First-principles data

When the reaction Hf(NMe2)4 → C8H23HfN4* + H* (by C-H scission; Hf(NMe2)4 = tetrakis(dimethylamido)hafnium) at a full inhibitor layer of aniline (bound by aniline → aniline*; 1.8 per nm²), less one molecule per cell, on bare platinum(111) (10 Pa gas pressure, 1.67 nm² cell) is calculated with transition-state theory on r²SCAN+rVV10 (remark: not checked against measurements; assumes that the H is carried off; with estimated vibrations), the log10 of the net turnover frequency in s⁻¹ at 150 °C, neglecting competing reactions is 1.3, the log10 of the net turnover frequency in s⁻¹ at 250 °C, neglecting competing reactions is 3.4 and the log10 of the net turnover frequency in s⁻¹ at 350 °C, neglecting competing reactions is 4.0.
When wurtzite AlN with Zn on 25% of the cation sites and Ti on 25% of the cation sites (stress-free, one quasi-random Al24Zn12Ti12N48 cell) is calculated with r²SCAN (remark: not checked against measurements), the a is 3.196 Å and the lattice parameter c is 5.073 Å.
We ran HISS on a stack of HfO2/SiO2 on Si0.75Ge0.25(001) strained to Si (interface 3, the second interface of SiO2 with HfO2) (remark: one small model of the interface; the alloy is an ordered stand-in; the same calculation in HSE06 missed its lab check) and found that its valence band discontinuity, Ev of amorphous SiO₂ minus Ev of amorphous HfO₂ is -0.76 eV and its height of the amorphous HfO₂ conduction band edge above that of amorphous SiO₂ is -1.43 eV.
We ran r²SCAN+rVV10 on BCl₃ on OH/H-terminated Si(100)-(2×1), one of each per dimer, with the OH groups all on one side of the dimer row (undissociated, 0.85 molecules/nm²) (remark: at best metastable, as a reacted form is lower in r2SCAN+rVV10) and found that its shortest bond length between an B atom of the adsorbate and an O atom of the surface is 1.52 Å, its closest H···Cl hydrogen-bonding contact, surface O-H as donor is 2.42 Å and its largest-magnitude change in B-Cl bond length on adsorption (signed) is 0.125 Å.
When the gas-phase reaction AlH2(NHMe) → AlH2 + NHMe is calculated with ωB97M(2)//PBE0-D3(BJ) (remark: not checked against measurements), the BDE at 298 K is 431.0 kJ mol⁻¹.
We ran GGA-PBEsol on the band of the Si-H stretch of SiH bonded to Ge (mixed with the Ge-H stretch of GeH bonded to three Ge; one mode per cell) at the reacting site after the step SiH3* → SiH* + H2(g) (at two bonded surface atoms (Ge-SiH3 and Ge-H)) on Ge(110) surface with all other sites capped by H (supercell cross-section 1.4 nm²) (remark: not checked against measurements; the product may have lower forms) and found that its out-of-plane IR intensity per cell is 3.3 km/mol.
When an interstitial H atom close to the interface between SiO₂ and Si(001) (model no. 2) (bonded to 2 Si (charge +1) or 1 Si (charge -1), 1.9 Å into Si from interface 2) is calculated with HSE (remark: one site in one model; this method missed its lab check), the thermodynamic charge-state transition energy (+1/0) from the top of the silicon valence band is 0.61 eV, the Ec − E(+1/0), Si is 0.52 eV, the +1/0 CTL referenced to the VBM of amorphous SiO₂ is 4.34 eV, the (+1/0) charge transition level below the CBM of amorphous SiO₂ is 3.13 eV, the thermodynamic charge-state transition energy (0/-1) from the top of the silicon valence band is 0.82 eV and the Ec − E(0/-1), Si is 0.31 eV.
We ran GGA-PBEsol on the band of the antisymmetric N-H stretch of weakly hydrogen-bonded NH2 bonded to Si (one mode per cell) at the reacting site after the step N-H* + SiMe3Cl → N-SiMe3* + HCl on β-Si₃N₄(0001) covered with NH₂ (6.0 nm⁻²) and NH (6.0 nm⁻²) (supercell cross-section 1.5 nm²) (remark: not checked against measurements; the product may have lower forms) and found that its out-of-plane IR intensity per cell is 22 km/mol.
When O-covered cubic TaN(100) at a coverage of 2.6 O atoms/nm², starting from the clean surface (0.77 nm^2 surface supercell) is calculated with r²SCAN+rVV10 (remark: a rebuilt layer, which a real surface needn't reach; r2SCAN+rVV10's magnetism here may be an artefact; the starting surface has a lower form), the broken backbonds per supercell is 2.
We ran harmonic transition-state theory on RPBE//rev-vdW-DF2 on the surface reaction H₂(ad) → 2 H(ad) on Ru(0001) with coadsorbed CH₂CHCHCH₂ (2.0 nm⁻²) (cell cross-section 1.02 nm^2) and found that its 300 °C reverse rate constant per site at unit coverages, log10(k/s⁻¹) is 7.9 and its log10 of the probability of reaction per impinging gas molecule at 300 °C, provided the layer does not block it is -0.2.
We ran RPBE//r²SCAN+rVV10 on the reaction La* + 3 F* + 2 SiBr4(g) → La vacancy + LaFBr2(g) + 2 SiFBr3(g) at a top La atom (originally bonded to 9 F) on (0001) LaF₃ (1.33 nm^2 surface supercell) (remark: r2SCAN+rVV10 missed its lab check on which materials etch) and found that its total reaction energy per atom removed is 2.19 eV.
We ran HSE on P21/c-phase HfO₂ doped with silicon (3.12% of cations) and containing uncompensated oxygen vacancies (3.12% of oxygen sites) (stress-free, Hf₃₁SiO₆₂ SQS supercell, one configuration) (remark: not checked against measurements) and found that its pseudocubic short-axis length is 5.140 Å, its middle pseudocubic lattice parameter is 5.146 Å and its max(apc, bpc, cpc) is 5.314 Å.
We ran HSE on a Vac_O center in wurtzite ZnO (charge +1, spin 1/2, about C3v symmetry, nucleus: O with 4 Zn at 1.92 to 2.01 Å, 3.25 Å from the atom with the most spin, mean of 9 alike) (remark: this charge is never the stable one) and found that its isotropic hyperfine parameter a for ¹⁷O is -14.5 MHz, its ¹⁷O dipolar hyperfine coupling T (A∥ = a_iso + 2T) is -3.67 MHz, its nuclear quadrupole coupling constant of ¹⁷O is -0.86 MHz, its asymmetry parameter of the electric-field-gradient (EFG) tensor is 0.19, its net spin within the atom's Voronoi cell is 0.023 electrons and its Ns↑ − Ns↓ in the atom's PAW sphere is 0.002 electrons.
We ran r²SCAN+rVV10 on the reaction Y-O-H* + Hf(NMe2)4 → Y-O-Hf(NMe2)3* + HNMe2 (next cycle's ligand exchange; following O-H* + YCp3 → O-Y(C5H5)2* + CpH and then O-Y(C5H5)2* + H2O → O-Y(C5H5)(OH)* + CpH and then O-Y(C5H5)(OH)* + H2O → O-Y(OH)2* + CpH; the grafted Y is bonded to three O and one OH of the surface) on α-cristobalite SiO₂(101) with 4.9 Q3 silanols (single Si-OH) per nm² (periodic surface cell, 1.63 nm²) (remark: this method missed its lab check on barriers; a barrierless path may exist; a lower path may exist; a surface group had already gained or lost an atom, unlike in the equation; includes a rearrangement after desorption; the reference surface relaxed to a lower form; the starting fragment isn't quite the equation's) and found that its effective energy barrier including the desorption step (largest climb from any state to any later state) is 0.23 eV.
When Nb at the Σ7 (321)[-111] symmetric tilt grain boundary in bcc Mo (one solute atom per 0.93 nm²) is calculated with r²SCAN (remark: not checked against measurements), the ΔE_seg,FS from substitutional bulk Mo, minimum-energy site on either fracture surface, negative if bound is -0.14 eV.
When tetragonal Cu4 K1 Se3 (P4/mmm, tetragonal) (geometry optimized at the r²SCAN level) is calculated with r²SCAN, the ballistic conductance per unit area across the (001) plane is 0.105 ×10¹⁵ S/m², the ballistic conductance per unit area across the (100) plane is 0.285 ×10¹⁵ S/m², the ballistic conductance per unit area across the (110) plane is 0.270 ×10¹⁵ S/m², the ballistic conductance per unit area across the (101) plane is 0.271 ×10¹⁵ S/m² and the ballistic conductance per unit area across the (111) plane is 0.263 ×10¹⁵ S/m².